DFT results

Task: estimate the PBEsol result for orthorhombic MgInGaO4 (space group #74) (remark: doubtful: it includes the strain energy of another functional's geometry).
Answer: energy of mixing from MgGa2O4 and MgIn2O4 in the Fd-3m structure 30.57 meV/atom